* 1T-tin(IV) selenide, 2D sheet, 2-layer slab: HSEsol calculated bandgap energy 1.3 eV [lab value: bulk SnSe2 (P-3m1): band gap 1.0 eV]
* InGaSeS, 2D sheet: PBE+D4 (remark: doubtful: it includes the strain energy of another functional's geometry) ΔE_mix vs. isostructural 2D InGaS₂ and 2D InGaSe₂ 2.361 meV atom⁻¹
* Ge7C (P3m1), In substituting for Ge (site 5 of 7), 1 in 28: PBEsol N(E) within ~0.4 eV of E_F 0.165 states/eV per atom
* PbSiC₂(112̄0) slab (P3m1), 3.4 Å slab: PBE valence band maximum below the vacuum level 4.8 eV